Calculated properties

LAK on r2SCAN geometries predicts that an H atom (of a hydroxyl; nearest O at 0.978 and 2.09 Å; its O has In at 2.19 Å (which has 5 O), In at 2.28 Å (6 O), In at 2.32 Å (5 O)) at interstitial H (charge -1; as a hydroxyl; nearest metals In at 2.4 Å, In at 2.7 Å, In at 2.7 Å, In at 3.3 Å and In at 3.4 Å) in amorphous In-Zn mixed oxide with a molar In-to-Zn ratio of 2:1 (remark: such values missed their lab check, which had only other elements; a learned potential made the glass; it may ionize in a larger cell; metals trap two of the electrons, and in HSE06 such forms are almost never as stable as charge +1) has a ²H QCC (C_Q) of 0.263 MHz and a quadrupolar asymmetry parameter η_Q of 0.05.
r2SCAN on r2SCAN+rVV10 geometries gives intact adsorbed InMe3 on β-Si3N4(0001) with 6.0 OH and 6.0 NH per nm² (coverage 0.67 per nm²) (remark: the surface is metastable, as it has a lower form) an adsorbate-induced vacuum level shift relative to the adsorbate-free surface of -0.21 eV.
rev-vdW-DF2 predicts that SiH3N(CH3)2 on Si-terminated tetragonal MoSi2(112) with 1.8 C6H6 nm⁻² preadsorbed (slab area 1.65 × 10⁻¹⁴ cm² per cell) (remark: this method missed its lab check on clean surfaces; an adsorbed state may be short-lived) has a ΔE_ads (negative for stable adsorption) of -0.78 eV.
r2SCAN+rVV10 predicts that wurtzite AlN with P on 4.17% of the anion sites (stress-free, Al48P2N46 cell, uniform polarization reversal through the layered hexagonal structure) (remark: not checked against measurements) has an activation barrier for ferroelectric switching of 291.7 meV per formula unit, an energy difference between the reversed and initial states at fixed dopant positions of 0.0 meV per formula unit and a c-axis spontaneous polarization, half the polarization change on switching of 130.7 μC/cm2.
TASK predicts that oxygen vacancy near the HfO2/GaAs(110) interface (in amorphous HfO2, 2.0 Å from interface 1, where the upper (110) face of GaAs meets HfO2, with 3 bonds to Hf) (remark: one site in one model; a lower structure may be missing; the same calculation in HSE06 missed its lab check) has a (+2/+1) charge transition level above the VBM of GaAs of 0.24 eV.
rev-vdW-DF2 gives HCl adsorbed on Ru/Si-terminated CsCl-type RuSi(110) precovered with 8.2 Cl per nm² (0.97 nm² cell) (remark: this method missed its lab check on clean surfaces; the surface itself rearranges; the layer has a lower arrangement that the search missed; the search may have missed a lower arrangement of the layer; it binds differently on the clean surface) an adsorption energy difference from the bare surface (positive if weaker) of 0.02 eV.
r2SCAN on r2SCAN+rVV10 geometries gives a Ta atom (bonded to 5 F, and to O of the surface) of intact adsorbed TaF5 on (101) face of alpha-cristobalite SiO2 with 2.4 O-bound trimethylsilyl groups and 2.4 OH groups per square nanometre (adsorbed at a surface density of 0.61 × 10¹⁴ per cm²) (remark: one of several forms of this termination; less sure, as electrons probably drifted into a level that the hole pulls down) a final-state partial charge on Ta from Bader analysis, including the charge of the core hole of 3.08 e and a Bader electrons gained by the adsorbate upon core-hole creation (overestimates the charge transfer) of 0.32.
r2SCAN on HSE06 geometries predicts that a Ga_Ge-Ga_Ge pair in rutile GeO2 (space group P4_2/mnm) (charge 0, spin 1, about Cs symmetry, nucleus: O with 1 Ge at 1.93 Å and 2 Ga at 2.04 to 2.06 Å, with the most spin) has a ¹⁷O quadrupolar coupling constant C_Q of -9.39 MHz and an integrated spin magnetization in the atom's Voronoi volume of 0.715 electrons.
PBEsol predicts that the band of the symmetric C-H stretch of CH3 bonded to N (2 modes per cell) at the reacting site after the step SiMe3(NMe2) → SiMe3* + NMe2* on bare silver (111) substrate (computational cell 1.2 nm² in area) (remark: the product may have lower forms) has an average bond length for the stretching mode of 1.112 Å.
ωB97X-D3(BJ) predicts that the reactant complex of the gas-phase insertion SiH(N(CH3)2)3 + GeH2 → CH3N(CH3)Si(GeH3)(N(CH3)2)N(CH3)CH3 (spin-zero state) has a length of the Si–H bond that is cleaved in the reaction of 1.48 Å, a MBO of the Si–H bond that breaks in the reaction of 1.00, a Si-Ge bond distance (bond that forms during the reaction) of 3.22 Å, a Mayer bond order of the new Si–Ge bond made by the reaction of 0.08, a Ge-H bond distance (bond that forms during the reaction) of 3.33 Å and a Mayer bond order of the new Ge–H bond made by the reaction of 0.00.
r2SCAN+rVV10 gives the reaction Si-O + NH3 → Si-NH2 + H-O of one molecule with one Si-O bond in amorphous HfSiO4 (at one 1.62 Å bond picked as typical, with the attacked Si bonded to 4 O, and the leaving O to 2 Si at an angle of 133° to the bond) (remark: this method missed its lab check on reaction energies; a learned potential made the glass; other bonds change too; the search is unsure in glasses with a metal; the search may have missed a lower form) a Gibbs free energy of reaction at 25 °C with each gas at 1 bar of 0.01 eV, a Gibbs free energy of reaction at 400 °C with each gas at 1 bar of 0.67 eV and a Gibbs free energy of reaction at 900 °C with each gas at 1 bar of 1.51 eV.
optB88-vdW//rev-vdW-DF2 gives the reaction Ru(EtCp)2* + H* → Ru(EtCp)* + EtCpH* on Ru(10-15) precovered with 11.8 H per nm² (1.69 nm² cell, EtCpH: 1-ethylcyclopentadiene) (remark: the same calculation in rev-vdW-DF2 missed its lab check on clean surfaces' barriers; an adsorbate's ring lies on the surface, and has nearly left its metal; an adsorbed state may be short-lived; the barrier may be too low, as DFT didn't follow the whole path; DFT didn't follow the whole path) an E_TS − E_IS, with the reactants adsorbed separately as the initial state of 1.07 eV.
r2SCAN predicts that vacancy-mediated Re diffusion in cubic NbC (space group Fm-3m) (Nb-site substitutional–vacancy pair, vacancy also on the Nb site) (remark: not checked against measurements) has a solute–vacancy binding energy (positive = attractive) of 0.26 eV.
LAK on r2SCAN geometries predicts that an In atom (bonded to 5 O; 3.79 Å from the defect) at an O vacancy (charge 0; the missing O was bonded to 3 In; nearest metals In at 1.7 Å, In at 1.8 Å, In at 2.1 Å, In at 3.5 Å and In at 3.8 Å) in amorphous In-Zn mixed oxide with a molar In-to-Zn ratio of 5:1 (remark: such values missed their lab check, which had only other elements; a learned potential made the glass; it may ionize in a larger cell) has a quadrupole coupling constant C_Q of ¹¹⁵In of 233 MHz.
HSE06 on r2SCAN geometries predicts that a Zn atom (bonded to 4 O; to 5 O without the defect; 3.85 Å from the defect) at an O vacancy (charge 0; the missing O was bonded to 1 Ga and 3 Zn; nearest metals Zn at 1.4 Å, Ga at 1.6 Å, Zn at 2.4 Å, Zn at 2.6 Å and Zn at 3.3 Å) in a-InGaZnO (In:Ga:Zn = 1:3:6) (remark: such values missed their lab check; a learned potential made the glass; includes a lasting rearrangement of the glass) has an electric quadrupole interaction constant C_Q(⁶⁷Zn) of 11.6 MHz.
a mean-field microkinetic model on rev-vdW-DF2 (worse than guessing on published processes) predicts that thermal ALD of Pt on Pt(111) from Pt(acac)2, then O3 (doses: 10 Pa for 2 s then 100 Pa for 10 s, with 5 s purges, acac: acetylacetonate) (remark: this model missed its lab check; the model has no sink for the precursor's carbon, so any that stays limits growth; no sign that the precursor is stable; saturation is unsure, as dense layers rebuild the surface; the precursor may go on decomposing, so the real window may end far lower; the film may be impure) has a maximum ALD window temperature in a 50–400 °C scan of 400 °C.
HSE06 on r2SCAN geometries gives an O atom (bonded to 1 Ga and 3 Zn at 1.90 to 2.06 Å) in a-InGaZnO (In:Ga:Zn = 1:2:1) (quenched structure 7, no defects) (remark: such values missed their lab check; a learned potential made the glass) an oxygen-17 quadrupolar coupling C_Q of 2.34 MHz.
r2SCAN gives cleavage along a (111) plane decorated with B interstitials in cubic Ir (space group Fm-3m) (Γ_B = 3.91 nm⁻² (1 per 4 primitive 2D cells), cell charge q = 0, cleaved between atomic planes spaced by 2.22 Å) (remark: not checked against measurements) an E_seg per B atom (bulk → relaxed cleavage surface, negative values weaken cohesion) of -1.31 eV, a relative shift of the relaxed separation work from the pure-crystal value of -16.3 % and a relaxed work of separation W_sep (both surfaces combined) of 4.22 J m⁻².
transition-state theory with Eckart tunneling on ωB97M-V//ωB97X-D3(BJ) predicts that the reaction of SiHI(CH3)2 with HI to form SiHI2CH3 and CH4 in the gas phase (remark: this method missed its lab check on rates) has a log10(k_∞/k_coll) at 100 °C of -26.3, a log10(k_∞/k_coll) at 200 °C of -21.6, a log10(k_∞/k_coll) at 300 °C of -18.5 and a log10(k_∞/k_coll) at 400 °C of -16.4.
HSE06 predicts that a Si vacancy near the interface of Si2N2O on Si(001) (0.9 Å into the Si from interface 2, at a site bonded to 1 N + 1 O + 2 Si) (remark: one site in one model) has a net magnetic moment (spin only) in charge state -2 of 0.00 μ_B and a closest O···Si approach across the vacancy at charge state -2 of 1.69 Å.
r2SCAN predicts that the H_O defect in monoclinic ZrO2 (space group P2_1/c) (O_3c site, charge state q = -1) has a nearest-neighbor H–Zr distance of 2.08 Å, a d(H–Zr) for the 2nd closest Zr atom of 2.10 Å, a distance between H and its 3rd closest Zr neighbor of 2.17 Å, a nearest-neighbor H–O distance of 2.48 Å and a d(H–O) for the 2nd closest O atom of 2.56 Å.
LC-ωPBE-D3(BJ)/SMD//B3LYP-D4 gives H3O⁺-assisted cleavage of the Y–O bond by HF in water for the YCl2(H2O)-OY(OH)2(H2O) cluster model of Y2O3 (3 additional explicit water molecules, 1 M preassociated etchant, incoming ligand binds to the metal first) (remark: this method missed its lab check; the change with temperature is unreliable; the metal has fewer neighbors than in many solids, so may react far more easily than its film; the metal may hold too few waters; ωB97M-V's barriers on metals are below measured ones; forms with a further bridge, which can be much lower, were left out) a log10 of the pseudo-first-order Eyring rate constant per bond in s⁻¹ at 80 °C and 1 mol/L preassociated etchant of 7.8.
RPBE on r2SCAN geometries gives the Re_Al defect in tetragonal Al3Ti (space group I4/mmm) (lowest-energy inequivalent site, rich limits bounded by the elemental phases or spontaneous vacancy formation, competing compounds not considered) (remark: not checked against measurements) a Re impurity formation energy in the Ti-rich limit, referenced to bulk Re of 0.38 eV and a Re impurity formation energy in the Al-rich limit, referenced to bulk Re of 0.90 eV.
HSE06 predicts that a Si dangling bond (backed by two Si and one O) with added Br near the interface of SiO2 on Si0.75Ge0.25(001) strained to Si (0.8 Å into the Si0.75Ge0.25 from interface 2) (remark: one site in one model; shallow levels aren't counted; a lower structure may be missing) has an equilibrium defect charge state across the full band gap of Si0.75Ge0.25 of 0.00 e.
PBEsol on r2SCAN geometries gives the Mg_Nb defect in trigonal Nb2N (space group P-31m) (chemical potentials bounded by the elemental phases or spontaneous vacancy formation, competing compounds not considered) (remark: not checked against measurements) a Mg impurity formation energy in the Nb-rich limit, referenced to bulk Mg of 1.28 eV and a Mg impurity formation energy in the N-rich limit, referenced to bulk Mg of -0.32 eV.
RPBE on r2SCAN geometries predicts that Pd migration by the interstitial mechanism in WC (space group P-6m2) (remark: not checked against measurements) has an E_m in the (001) plane of 1.62 eV, an upper bound on the migration barrier for three-dimensional diffusion of 3.60 eV and a solution energy at the highest saddle point, relative to bulk Pd of 12.79 eV.
HISS predicts that C on O's site with added H near the interface of amorphous HfO2 on amorphous InGaZn4O7 (3.7 Å into the amorphous InGaZn4O7 from interface 1) (remark: one site in one model; shallow levels aren't counted; the passivant doesn't stay bonded at the defect; includes a wider rearrangement of the stack) has a stable charge state q for any E_F in the a-InGaZn4O7 gap of 5 e.
PBEsol ΔSCF on r2SCAN+rVV10 geometries predicts that a C atom (in C13H17HfO; bonded to H, 2 C and Hf; one of 8 alike) of reacted Hf(MeCp)2Me(OMe) (split into C13H17HfO (on O) and CH3 (on Cu)) on bare Cu2O(111) (coverage 0.81 per nm²) (remark: not checked against measurements; another termination may be more stable; the surface is metastable, as it has a lower form; includes a rearrangement of the slab; other products may be lower) has a core-level C 1s binding-energy shift (relative to C bonded to H, 2 C and Hf in gaseous Hf(MeCp)2Me(OMe), a mean over 8 such atoms) of -0.06 eV.
r2SCAN predicts that an O atom (bonded to 2 Ga and 1 Zn; 1.67 Å from the defect) at interstitial H (charge +1; as a hydroxyl; nearest metals Ga at 2.5 Å, Ga at 2.6 Å, Ga at 2.6 Å, Zn at 2.7 Å and In at 2.8 Å) in a-InGaZnO (In:Ga:Zn = 2:3:1) (remark: such values missed their lab check; a learned potential made the glass; the sign means little, as η is near 1) has an oxygen-17 quadrupolar coupling C_Q of -4.45 MHz and a quadrupolar asymmetry parameter η_Q of 0.97.
r2SCAN on r2SCAN+rVV10 geometries gives a C atom (bonded to O and Co; one of 2 alike) of intact adsorbed CoCp(CO)2 on bare Ge(100), with buckled dimers (p(2×2)) (coverage 0.78 per nm²) a ground-state QTAIM charge of C of 1.01 e.
DD-RSH-CAM predicts that interstitial Ag in YAG (Y3Al5O12) (space group Ia-3d) (remark: a lower state may be missing; this method missed its lab check on levels) has an emission linewidth at 300 K for electron capture by the +2 charge state of 0.76 eV.
optB88-vdW//rev-vdW-DF2 predicts that Sc(N(CH3)2)3 adsorbed on Al/Sc-terminated Al3Sc(111) precovered with 3.4 N(CH3)2 per nm² (slab area 2.03 × 10⁻¹⁴ cm² per cell) (remark: the same calculation in rev-vdW-DF2 missed its lab check on clean surfaces; the layer rearranges into a higher form than its reference, and a lower one may exist; an adsorbed state may be short-lived) has a ΔE_ads (negative for stable adsorption) of -1.45 eV and an adsorption energy difference from the bare surface (positive if weaker) of 1.48 eV.